When V3Ag2 (space group I4/mmm) is calculated with DFT (PBEsol), the energy of formation is 0.13 eV per atom.